## Au (Fm-3m)
r2SCAN results
remark: not checked against measurements
electron-phonon coupling strength λ: 0.208
transport e-ph coupling strength λtr: 0.205
logarithmic average phonon frequency ω_log: 8.71 meV
experiment: electron–phonon coupling constant = 0.13 (femtosecond pump-probe reflectivity)

## Cu₂CaGe₂ (#139)
PBEsol results
remark: not checked against measurements
electron-phonon coupling strength λ: 0.309
transport electron-phonon coupling constant λtr along a: 0.318
c-axis transport electron–phonon coupling constant: 0.304
logarithmic average phonon frequency ω_log: 13.7 meV